Crystal	Space group	System	Theory	Remark	Result
super-Cmcm InSb	-	+2.4% uniaxial strain along [100]	DFT (LDA)	-	density of states within about 0.4 eV of the Fermi level 0.398 states/eV per atom
F1 Na3 Te1	Pm-3m	+3.6% uniaxial strain along [111], other dimensions held	SCAN0	-	calculated smallest direct gap 4.355 eV
Co1 In1 Ni1 Sc1	F-43m	-	DFT-PBEsol	-	net magnetic moment 0.2 μB per atom
SnSi4C5	I-4m2	-	optB88-vdW	-	calculated smallest direct gap 1.665 eV
Ba1 Pd2	P6/mmm	-	optB88-vdW	-	volume 26 Å³ per atom
Ag1 Cl6 Cu1 Na1 Sc1	R3	-	DFT (r2SCAN)	-	formation energy -1.6 eV per atom
Cu1 Ge2 La2 Pd1	P-6m2	at 1.5 GPa	hybrid DFT (HSE06)	-	calculated band gap 0.0 eV
Cd2 Pb1 Se1 Sn1 Te3	Pm	-	SevenNet-0 (machine-learned potential)	-	formation energy -0.4 eV per atom
Al4 Ga1 P5	Imm2	-	GFN1-xTB (tight binding)	-	elastic Debye temperature 454.2 K
MgZnO2	R3m	at 2 GPa	HSE06+BSE	-	refractive index at 589 nm with excitons 2.022
Mg2ZnCdTi2O8	Imm2	-	r²SCAN+D3(BJ)-ATM	-	hole mass (harmonic mean over directions) 0.964 m_e
LiRh2Al	Fm-3m	-	DFT-PBEsol	without LO-TO splitting	highest zone-center phonon frequency 469 cm⁻¹
Al1 Ir1 Ta1 Ti1	F-43m	-	HISS	not the ground state; without LO-TO splitting	highest zone-center phonon frequency 331 cm⁻¹
Al1 Mo1 N4 W2	P3m1	-	PET-OMat-S (machine-learned potential)	-	volume 12 Å³ per atom
RhIn2	I4/mcm	-	DFT-PBEsol	-	shear modulus (Hill average) 42.25 GPa; Young's modulus (Hill average) 110.2 GPa; elastic constant C11 137.7 GPa; elastic constant C12 97.33 GPa; elastic constant C13 54.49 GPa; elastic constant C33 156.2 GPa
Ga1 Sb1	R-3m	+1% uniaxial strain along [0001]	DFT (r2SCAN)	-	energy relative to the unstrained cell 0.930 meV/atom; uniaxial stress, positive in tension 1.007 GPa